[MACE-MPA-0 (machine-learned potential)] Y2AlSi (Amm2, No. 38): G_Hill = 47.16 GPa, Hill Young's modulus E_H = 115.3 GPa, Poisson's ratio (Voigt–Reuss–Hill average) = 0.222, speed of sound (longitudinal, polycrystalline) = 5.649 km/s, polycrystalline transverse sound velocity = 3.376 km/s, Debye temperature from elastic constants = 389.1 K